First-principles data

a 5-atom Nb cluster on bare TiN(111), ending in Ti, lowest form found, unreacted with the surface by GGA-PBEsol (remark: the same calculation in r2SCAN+rVV10 missed its lab check; includes a change of the slab's own moment; the program warned about an electronic state; the slab's magnetism may be an artefact) -> binding energy per atom relative to free atoms (positive = bound) 6.96 eV